DD-RSH-CAM+SOC predicts that Pb2CdSe2Te (space group Cm) has a computed electronic band gap of 0.42 eV.

HSE predicts that Zr2TiSiO8 (space group Imm2) (on the lattice of Zr2TiGeO8) has a computed electronic band gap of 3.94 eV.